Computed values

Ga$_{2}$MgSiN$_{4}$ in I$\bar{4}$2m, no. 121, Al substituting for Si (Al$_{\mathrm{Si}}$)
functional: r2SCAN with HSE06 band edges
ε(0/-1) − E$_{v}$: 0.88 eV
E$_{c}$ − ε(0/-1): 3.32 eV

RuNa$_{2}$O$_{3}$(111) surface in C2/c, no. 15, O termination above O, from the bulk band edges
functional: DFT-r2SCAN
electron affinity: 2.72 eV